Formula & Space group & Case & Functional & Result \\
\hline
Ba$_3$PtZrSe$_3$S$_3$ & Cc, No. 9 & - & HSE & computed direct band gap 2.43 eV \\
BC$_2$N & Cm, No. 8 & - & r²SCAN & formation enthalpy -0.51 eV per atom \\
Mg$_2$CdTeSe$_2$ & Cmc2$_1$, No. 36 & (3 1 0) surface & r2SCAN+rVV10 & specific surface energy 0.47 J/m² \\
SrLaPt$_6$P$_2$ & P4mm, No. 99 & - & r²SCAN & average volume per atom 18.4 A^3/atom \\
KTlLa$_2$Th$_2$Ti$_2$O$_{12}$ & Pmma, No. 51 & - & r²SCAN & formation enthalpy -3.40 eV per atom \\
TiTa$_{35}$InSi$_{17}$C$_{18}$ & P3m1, No. 156 & - & r²SCAN & density ρ 12.02 g/cm^3; ΔE vs. competing phases 88 meV/atom; cohesive energy 7.53 eV per atom; N(E$_F$) 0.29 per eV per atom \\
CdIn$_2$Zr$_2$S$_8$ & Imm2, No. 44 & - & r²SCAN & formation enthalpy -1.22 eV per atom \\
MgCdZnF$_6$ & P4$_2$nm, No. 102 & - & HSE & computed direct band gap 6.69 eV; computed band gap including spin-orbit coupling 6.31 eV \\
zinc-blende carborundum & - & - & r²SCAN & donor level depth E$_C$ − E$_D$ (hydrogenic model) 46.9 meV; hydrogenic donor radius 15.5 Å; total (electronic + ionic) dielectric constant ε$_0$ for screening of a point charge 9.8 \\
Cs4Rb2MgV2PoO8 & P-3m1 & - & r²SCAN & density ρ 4.10 g/cm^3; ΔE vs. competing phases 46 meV/atom; cohesive energy 4.49 eV per atom \\
ordered Ge$_{0.5}$Si$_{0.5}$ & P$\bar{3}$m1, No. 164 & (0001) surface & r²SCAN & specific surface energy 1.30 J/m² \\
Ag2SnTeSe2 & Cmc21 & no spin & r2SCAN+rVV10 & computed direct band gap 0.25 eV \\